At the PET-OMAD-S (machine-learned potential) level, Al3P2N (Cmc21, no. 36) shows an E_form of -0.78 eV atom⁻¹. At the HSE06@PBE level, ordered Hf0.5Zr0.5O2 (P-4m2, no. 115) (uniaxial [001] strain of +1%) shows a computed band gap of 6.30 eV. At the DFT-LDA level, NbTi3C4 (R-3m, no. 166) (ε_biax = +1% in the (0001) plane) shows a D(E) averaged from about 0.2 eV below to about 0.2 eV above E_F of 0.246 states/eV per atom, a strain energy of 3.615 meV/atom and an average in-plane stress (tensile positive) of 5.862 GPa. According to PBE+D3, Ca2C (R-3m) (on the lattice of Ca2N) has a D(E) averaged from about 0.2 eV below to about 0.2 eV above E_F of 1.395 states/eV per atom and an average Fermi velocity of 1.538 10⁵ m/s. At the DFT-LDA level, AuVO2 (R-3m, no. 166) (remark: doubtful: it relaxed to a cell whose proportions differ from the given one's by over 8%) shows a mean atomic volume of 12.2 Å³/atom. According to DFT (PBEsol), AlInGa2O6 (Cm, no. 8) has a mass per unit volume of 5.697 g/cm3, an average distance from each atom to its closest neighbor of 1.890 Å, a unit cell dimension a of 12.33 Å, a lattice parameter b of 3.075 Å, a lattice constant c of 5.984 Å and a lattice angle β of the conventional cell of 104.3 °. At the DFT (PBEsol) level, HfZrN2F2 (P-4m2, no. 115) (uniaxial [110] strain of +2%) shows a strain energy of 5.458 meV/atom and a uniaxial stress (tension positive) of 8.194 GPa. At the PET-MAD-S 1.6 (machine-learned potential) level, NaSr2SiCl (P4mm) shows a softest optical mode frequency at q = 0 (negative if unstable) of 46.64 cm⁻¹. According to HSE06@PBE, RbGaO2 (Fd-3m, no. 227) (ε_biax = +1% in the (001) plane) has a computed band gap of 4.24 eV. At the TPSS level, Sb (I41/amd, no. 141) shows a D(E) averaged from about 0.2 eV below to about 0.2 eV above E_F of 0.529 states/eV per atom and an average Fermi velocity of 14.18 10⁵ m/s. At the r2SCAN+rVV10 level, ordered W0.5Mo0.5O2 (P-6m2, no. 187) (uniaxial [1-100] strain of +1%) (remark: without LO-TO splitting) shows a maximum zone-center phonon frequency (no LO-TO splitting) of 738 cm⁻¹. According to DFT (PBE), MnPdGe (P-62m, no. 189) has a D(E) averaged from about 0.2 eV below to about 0.2 eV above E_F of 0.308 states/eV per atom, a spin polarization near E_F of -35.13 % and a highest spin moment of any atom of 3.368 μ_B. According to PBE0@PBE, a sheet of Cd2SSe has a computed band gap of 1.62 eV. At the DFT (PBEsol) level, LiInTa2N4 (I-4m2) (on the lattice of LiBiTa2N4) shows an average distance from each atom to its closest neighbor of 2.217 Å and an average nearest-neighbor distance at the 6-coordinate In site of 2.287 Å. According to GFN1-xTB (tight binding), ordered Ga0.5Al0.5P (P-4m2, no. 115) has a mean atomic volume of 22.0 Å³/atom. According to RPBE, FeNbTe4 (Pm, no. 6) has a D(E) averaged from about 0.4 eV below to about 0.4 eV above E_F of 0.678 states/eV per atom.